r²SCAN+rVV10 run on individual Nb atom on the (100) surface of Ta finished: distance to the nearest Ta atom (at the easiest hop's saddle) = 2.38 Å, height above the clean surface's outermost atom (at the easiest hop's saddle) = 1.21 Å, Bader charge (at the easiest hop's saddle) = -0.13 e, magnitude of its Hirshfeld spin moment (at the easiest hop's saddle) = 0.00 μB